DFT results

| formula | space group | case | functional | remark | result |
|---|---|---|---|---|---|
| InAl3As4 | P-43m | Sn on As's site, an ordered alloy, in the growth that favours it most, with chemical potentials relative to the elements of 0 eV for Sn and -0.78 eV for As | r²SCAN with HSE06 band edges | not checked against measurements | formation energy in the +3 charge state with the Fermi level at the valence band maximum 1.92 eV; formation energy in the +2 charge state with the Fermi level at the valence band maximum 1.56 eV; formation energy in the +1 charge state with the Fermi level at the valence band maximum 1.49 eV; formation energy in the -1 charge state with the Fermi level at the valence band maximum 2.52 eV; formation energy with the Fermi level at midgap 1.44 eV |
| alpha-quartz SiO2 | - | (Al_Si–F_O) defect complex, in its lowest form at each charge | r2SCAN meta-GGA | not checked against measurements | P_min (q = 0), lowest principal value of the elastic dipole tensor Pij (P > 0 for expansion) 0.4 eV; median of the three elastic dipole tensor eigenvalues for the defect with charge 0 (positive when the crystal tends to expand) 1.7 eV; maximum eigenvalue of the elastic dipole tensor Pij for q = 0 (positive = expansive) 3.7 eV |
| baddeleyite-type HfO2 | - | (La_Hf–Si_Hf) defect complex, in its lowest form at each charge | r2SCAN meta-GGA | not checked against measurements | lowest eigenvalue of the elastic dipole tensor in charge state -1, with the Fermi level at the VBM (positive for lattice expansion) 0.9 eV; intermediate principal value of the elastic dipole tensor (positive = expansive) for charge state -1, Fermi level at the VBM 19.9 eV; highest elastic dipole principal value for the defect with charge -1, Fermi level at the top of the valence band (expansion positive) 22.9 eV |
| ZrO2 | P2_1/c | baddeleyite structure, axes a < b < c, β = 99°, in shear on (110) along [001], other stresses relaxed | r2SCAN meta-GGA | on a k-mesh that may miss the band edges | theoretical band-gap energy under 12.2% shear deformation 4.23 eV; theoretical band-gap energy under 13.1% shear deformation 4.22 eV |